Computed values

Sr3Ga2P4 (Pnnm) was studied in r2SCAN+rVV10, where its mean atoms-in-molecules (AIM) charge on Sr equals 1.43 e, its mean atoms-in-molecules (AIM) charge on Ga equals 0.78 e and its mean atoms-in-molecules (AIM) charge on P equals -1.46 e.

tetragonal I1 K5 O2 Pd1 (P4/mmm, #123) was studied in r2SCAN+rVV10, where its mean atoms-in-molecules (AIM) charge on K equals 0.77 e, its mean atoms-in-molecules (AIM) charge on Pd equals -0.37 e, its mean atoms-in-molecules (AIM) charge on O equals -1.33 e and its mean atoms-in-molecules (AIM) charge on I equals -0.83 e.

Ca2Ir2Ga3Al (Cm) was studied in DFT (r2SCAN), where its mean atoms-in-molecules (AIM) charge on Ca equals 1.40 e, its mean atoms-in-molecules (AIM) charge on Ir equals -2.24 e, its mean atoms-in-molecules (AIM) charge on Ga equals 0.06 e and its mean atoms-in-molecules (AIM) charge on Al equals 1.50 e.

cubic ruthenium zinc antimonide Ru9Zn7Sb8 (Fm-3m, #225) was studied in DFT (r2SCAN), where its mean atoms-in-molecules (AIM) charge on Ru equals -0.50 e, its mean atoms-in-molecules (AIM) charge on Zn equals 0.38 e and its mean atoms-in-molecules (AIM) charge on Sb equals 0.23 e.

tetragonal intermetallic LaPd2Zn9 (I4_1/amd, #141) was studied in DFT (r2SCAN), where its mean atoms-in-molecules (AIM) charge on La equals 1.49 e, its mean atoms-in-molecules (AIM) charge on Pd equals -0.83 e and its mean atoms-in-molecules (AIM) charge on Zn equals 0.02 e.

trigonal strontium magnesium rhodium oxide Sr3MgRh2O9 (P-3m1, #164) was studied in DFT (r2SCAN), where its mean atoms-in-molecules (AIM) charge on Sr equals 1.64 e, its mean atoms-in-molecules (AIM) charge on Mg equals 1.77 e, its mean atoms-in-molecules (AIM) charge on Rh equals 1.84 e and its mean atoms-in-molecules (AIM) charge on O equals -1.15 e.

Within r2SCAN+rVV10, C7H6ClNO3S (P21/c) is found to have a mean atoms-in-molecules (AIM) charge on C of 0.01 e, a mean atoms-in-molecules (AIM) charge on H of 0.13 e, a mean atoms-in-molecules (AIM) charge on O of -0.78 e, a mean atoms-in-molecules (AIM) charge on N of 0.35 e, a mean atoms-in-molecules (AIM) charge on S of 1.41 e and a mean atoms-in-molecules (AIM) charge on Cl of -0.24 e.

Within DFT (r2SCAN), tetragonal Bi2 I1 O4 Y1 (P4/mmm, #123) is found to have a mean atoms-in-molecules (AIM) charge on Y of 2.29 e, a mean atoms-in-molecules (AIM) charge on Bi of 1.83 e, a mean atoms-in-molecules (AIM) charge on O of -1.32 e and a mean atoms-in-molecules (AIM) charge on I of -0.65 e.

Within DFT (r2SCAN), orthorhombic intermetallic CrRhPt4 (Fddd, #70) is found to have a mean atoms-in-molecules (AIM) charge on Cr of 1.17 e, a mean atoms-in-molecules (AIM) charge on Rh of 0.11 e and a mean atoms-in-molecules (AIM) charge on Pt of -0.32 e.

Within DFT (r2SCAN), VW2Mo (Fm-3m) is found to have a mean atoms-in-molecules (AIM) charge on V of 0.82 e, a mean atoms-in-molecules (AIM) charge on W of -0.38 e and a mean atoms-in-molecules (AIM) charge on Mo of -0.06 e.

Within r2SCAN+rVV10, trigonal B2 Cl8 Cs1 Na1 (P-3, #147) is found to have a mean atoms-in-molecules (AIM) charge on Cs of 0.88 e, a mean atoms-in-molecules (AIM) charge on Na of 0.89 e, a mean atoms-in-molecules (AIM) charge on B of 2.04 e and a mean atoms-in-molecules (AIM) charge on Cl of -0.73 e.

Within DFT (r2SCAN), tetragonal intermetallic Ti4Pd (I4/mmm, #139) is found to have a mean atoms-in-molecules (AIM) charge on Ti of 0.40 e and a mean atoms-in-molecules (AIM) charge on Pd of -1.60 e.